{"compound": "L10 NiFe", "system": "applied [110]–[001] shear of +5.4%", "method": "r2SCAN", "mean density of states in a window of roughly ±0.2 eV centred on EF [states/eV per atom]": 0.591, "average Fermi velocity [10⁵ m/s]": 5.218, "spin polarisation near the Fermi level [%]": -56.58, "highest spin magnetic moment among all atomic sites [μ_B]": 2.905, "total energy per atom referenced to zero strain [meV/atom]": 11.61, "shearing stress (τ) [GPa]": 6.412, "experiment": "unstrained Fe0.5Ni0.5 (alloy, Fm-3m): ordered moment = 2.54 μB (single crystal, for Fe, 300 K, disordered, neutron scattering)"}
{"compound": "CoNiAl2", "space_group": "P4/mmm", "system": "+2.4% biaxial strain in the (100) plane", "method": "EAM (force field)", "total energy per atom referenced to zero strain [meV/atom]": 9.222, "average in-plane normal stress (+ tensile, − compressive) [GPa]": 5.429}
{"compound": "cubic Sn5C3", "space_group": "P-43m, #215", "method": "PET-MAD-S 1.6 (machine-learned potential)", "lowest ω_opt(Γ) (< 0 if imaginary) [cm^-1]": 77.53}
{"compound": "monoclinic Zr6C5N", "space_group": "C2/m, #12", "method": "LDA", "ρ [g/cm3]": 6.959, "avg. NN distance rNN [Å]": 2.310, "a-axis lattice constant [Å]": 5.663, "b [Å]": 9.809, "c-axis lattice parameter [Å]": 5.662, "angle β between the conventional lattice vectors a and c [degrees]": 109.5}
{"compound": "trigonal Au2BiScO4", "space_group": "P-3m1, #164", "system": "+1.5% (0001) biaxial strain, out-of-plane dimension fixed", "method": "WC", "computed E_gap [eV]": 1.05}
{"compound": "tetragonal Ga2AlAs3", "space_group": "I-4m2, #119", "method": "PBEsol", "V/N [Å^3/atom]": 22.8}
{"compound": "rhombohedral Cd2SeTe", "space_group": "R3m, #160", "system": "(0001) in-plane biaxial strain of -2%", "method": "Stillinger-Weber (force field)", "remark": "without LO-TO splitting", "highest Γ-point phonon frequency [cm^-1]": 247}
{"compound": "hexagonal TaNb5N6", "space_group": "P-62m, #189", "method": "PBEsol", "V/N [Å^3/atom]": 10.4}